First-principles data

| crystal | symmetry | case | method | remark | result |
|---|---|---|---|---|---|
| gaseous TeF⁻ | - | anion of: tellurium monofluoride | ωB97M-V//ωB97X-D3(BJ) | - | ground-state spin multiplicity (2S + 1) 1 |
| CNC(CH3)NC adsorbed on Ni(111) | - | - | rev-vdW-DF2 | - | shortest C–Ni bond length between adsorbate and surface 1.89 Å; max. C-N bond length (adsorbate) 1.34 Å; C–C bond distance in the adsorbate 1.49 Å; max. C-H bond length (adsorbate) 1.10 Å |
| a-SiO2 with an OH site density of 4.1 sites/nm² | - | reaction O-[C5H13O2Si]* + HfCl4 → O-HfCl3* + [C5H13O2Si]Cl at a full inhibitor layer of trimethoxy(propyl)silane (bound by Si(nPr)(OMe)3 + H* → SiC5H13O2* + CH4O; 2.8 per nm²), less one molecule per cell,, 1.45 nm² of surface per supercell | HSE06-D3(BJ)//r²SCAN+rVV10 | not checked against measurements; one patch of a glass that a learned potential made; the separated products may be too high; the slab has a lower form | overall energy change of reaction from isolated reactants to isolated products -0.16 eV |
| glassy InGaZnO4 | - | O atom (bonded to 1 In, 1 Ga and 2 Zn; 3.04 Å from the defect) at an O vacancy holding one H (charge +1; as H on metal; the missing O was bonded to 2 Ga and 1 Zn; nearest metals Ga at 1.9 Å, Zn at 2.4 Å, Ga at 2.9 Å, Ga at 3.0 Å and In at 3.5 Å) | r2SCAN | such values missed their lab check; a learned potential made the glass | C_Q(¹⁷O) 2.18 MHz; EFG asymmetry parameter η 0.42 |
| an N dangling bond (backed by two Si and one Ga) near the interface of Si3N4 on the polar faces of Al0.25Ga0.75N | - | 1.1 Å into the amorphous Si3N4 from interface 1, the metal face, (0001), of Al0.25Ga0.75N against Si3N4, total charge 0, reaction: N• + H2 → N-H + H | r2SCAN | one path at one site in one model; the released atom ends up bonded, not free; not checked against measurements | initial-state energy on the reaction path, measured from the bare neutral dangling bond and isolated H2 1.83 eV; energy of the final state with respect to the neutral dangling bond plus free H2 0.13 eV; energy of the separated products relative to the separated reactants 0.64 eV |
| TaSi2 (tantalum disilicide) | P6_222, #180 | gold diffusion via vacancies, substitutional on the Si site, paired with V_Si | optB86b-vdW on r²SCAN geometries | not checked against measurements; activation energies built on it missed their lab check | E_m in the (001) plane 0.86 eV; upper limit on the migration energy for diffusion in all three dimensions 0.88 eV; energy of the highest solute–vacancy exchange transition state above the lowest-energy solute–vacancy pair 0.74 eV |
| Ge_Sn substitutional impurity in free-standing monolayer SnSe with a puckered honeycomb lattice | - | - | rev-vdW-DF2 | an unsure charge correction; such values missed their lab check | (2+/0) CTL above the VBM -0.55 eV; (2+/0) CTL below the CBM 1.56 eV; defect level ε(+2/0) with respect to the vacuum level -5.08 eV |
| free-standing (001) slab of polar orthorhombic (Pca21) Hf0.5Zr0.5O2 with 6 cation layers | - | polar axis: c, ordering: alternate Hf/Zr planes, positive-face adsorbate: Cl⁻, negative-face adsorbate: H⁺, coverage: 1 of each per 26 Å² cell | one-shot HSE06 on r²SCAN+rVV10 orbitals and geometries | not checked against measurements; rough, as the bare film leaves this phase | ΔE_rxn per pair of charges added to the faces (clean-slab reference, HCl consumed, exothermic if negative) -1.049 eV |
| a free-standing (100) film of 8 cation layers cut from tetragonal (P42/nmc) ZrO2 | - | indexed on a 3.6 × 3.6 × 5.2 Å cell, with 1 × (O replaced by NH) on each face per 37 Å² cell | r²SCAN+rVV10 | not checked against measurements; it may have no barrier to the lower form; sensitive to the arrangement of H; only metastable; the k-mesh can miss a band edge | E_ea relative to the bulk conduction-band edge (mean of both sides) 1.97 eV |
| AlMe2Cl adsorbed on GaAs(110), with one OH on each top Ga and one H on each top As | - | adsorbed as the whole molecule, 0.74 per square nanometre | r²SCAN+rVV10 | not checked against measurements; counts from the monomer, though the vapour can be largely dimers; the surface is metastable, as it has a lower form; at best metastable, as a reacted form is lower in r2SCAN+rVV10 | E_ads (negative for stable adsorption) -1.95 eV |
| dissociation of Al(N(CH3)2)Cl* into AlCl* and N(CH3)2* on Al/Ni-terminated NiAl(110) | - | - | r²SCAN+rVV10//rev-vdW-DF2 | the same calculation in rev-vdW-DF2 missed its lab check | barrier height from the adsorbed reactant to the transition state 1.13 eV |
| Ru(0001)-(2×2) with 0.25 ML of O in hcp sites | - | surface Ru atom (bonded to 9 Ru, and to F of the adsorbate; 1.2 Å below the adsorbate-free surface's top heavy atom) beside reacted hexafluorobutadiene (split into F (on Ru) and C4F5 (on O and Ru)), adsorption density 0.99 nm⁻² | PBEsol ΔSCF on r²SCAN+rVV10 geometries | its lab check passed, but had no case like this; other products may be lower | Ru 3d5/2 core-level binding energy relative to E_F (calibrated against one experimental peak) 279.74 eV; ΔE_B(Ru 3d5/2) relative to the substrate line -0.25 eV |
| C2H6 adsorbed on the Al-terminated (110) surface of γ-TiAl | - | - | detailed balance with unit sticking on optB88-vdW//rev-vdW-DF2 | the same calculation in rev-vdW-DF2 missed its lab check on binding energies | lg(k_des/s⁻¹) at T = 200 °C 11.7; lg(k_des/s⁻¹) at T = 300 °C 11.9; lg(k_des/s⁻¹) at T = 400 °C 12.0 |
| monoclinic hafnium oxide | - | iridium in an interstitial position, spin-polarized, total moment 0 μB at charge state +1 and 1 μB at charge state 0 | DD-r²SCAN | one charge is never the lowest (negative U); the carrier changes its orbital on the way; from an extrapolated curve; such barriers missed their lab check, and real ones can be far lower | classical electron capture barrier at charge +1 from the configuration coordinate diagram 0.07 eV |
| aqueous-phase rupture of the Ge–O linkage in Ge(OH)3-OSiH3, a cluster mimicking the oxide on SiGe, by the HF2⁻ anion | - | 1 M etchant, 3 more waters treated explicitly, associative channel | r²SCAN-D4/SMD//B3LYP-D4 | this method missed its lab check; the change with temperature is unreliable | per-bond log10 TST rate (rate in s⁻¹) for 1 M etchant at T = 80 °C 7.6 |
| LuRhGe | Pnma, #62 | r2SCAN-relaxed structure, b < a < c | LAK | - | average Fermi velocity 4.48 ×10⁵ m/s |